Calculated properties

formula  symmetry  case  functional  remark  result
CsZnAs  P6_3/mmc, no. 194  neutral Zn on the As site, 24 atoms per supercell  DFT (r2SCAN)  -  mean outward displacement of first-shell atoms from the defect site 0.037 angstrom; largest host-atom relaxation distance 0.039 angstrom
(100)-oriented Cd4FeOSe4 surface  I-4, no. 82  13.6 Å thick layer  r2SCAN+rVV10  doubtful: it includes the strain energy of another functional's geometry  surface energy σ 0.78 J/m²
Co6Zn2C  P4/mmm  -  optPBE-vdW  -  computed bandgap 0.00 eV
In3Ga4AlAs8  Amm2, no. 38  neutral Al on the In site (site 3 of 3), 32 atoms per supercell  evGW@r2SCAN  -  computed maximum gap around the Fermi energy 1.081 eV; computed E_LUMO − E_HOMO 1.081 eV
Zr3GeO8  I-42m, no. 121  Cu atom occupying a Zr lattice site (4-fold site), sublattice concentration 1/12  hybrid DFT (HSE06)  -  substitutional energy 12.44 eV
NaFeH3  P6_3/mmc, no. 194  -  DFT (PBEsol)  -  frequency of the lowest Γ-point optical mode (negative values denote imaginary frequencies) 77.98 cm-1
(110)-oriented LaYNiCu surface  F-43m, no. 216  4.9 Å thick layer  DFT (PBEsol)  -  work function Φ 2.74 eV
Sb3Te2  R-3m  -  r2SCAN+SOC  -  mean density of states in a window of roughly ±0.2 eV centred on EF 0.536 states/eV per atom